DFT results

Formula, Space group, System, Functional, Cell volume per atom [A^3/atom]
CoCu2Al, R-3m, -, PBEsol, 12.0
SnNCl, P3m1, "ε_[1-100] = -1%, uniaxial", PET-OMAD-S+D3(BJ) (machine-learned potential), 17.1